crystal & symmetry & case & method & result \\
\hline
LaIrPtGe2 (lanthanum iridium platinum germanide) & P4/nmm, no. 129 & - & DFT-r2SCAN & field gradient Vzz (Ir) -2.13 ×10²¹ V/m²; field gradient's asymmetry (Ir) 0.00 \\
Ca5(PO4)3Br & P6_3/m, no. 176 & - & DFT-r2SCAN & hole Frohlich coupling 8.52 \\
NaTlOsBr6 & P-31c & - & r2SCAN+rVV10 & field gradient Vzz (Os) -37.0 ×10²¹ V/m²; field gradient's asymmetry (Os) 0.00; quadrupole coupling size (Os) 769 MHz; highest NQR line (Os) 385 MHz; field gradient's asymmetry (Br) 0.32 \\
VNiRuGe & I-4m2 & - & DFT-r2SCAN & spin wave stiffness 451 meV Å²; exchange stiffness 3.4 pJ/m \\
intermetallic Sr3Al2Sn2 & Immm, no. 71 & - & HSE06 + SOC & undoped Seebeck coefficient with scattering by density of states (600 K) -3 μV/K \\
intermetallic La2Ir3Ga5 & Ibam, no. 72 & - & DFT-r2SCAN & field gradient's asymmetry (La) 0.03 \\
beta-MgSO4 & - & vanadium on the Mg site & r2SCAN with HSE06 band edges & emission width at 300 K (electron capture at charge +1) 0.84 eV \\
intermetallic Pd12PtAu3 & P4/mmm, no. 123 & - & r2SCAN + SOC & magnetic anisotropy constant 0.92 MJ/m³; magnetic anisotropy energy 0.16 meV per magnetic atom \\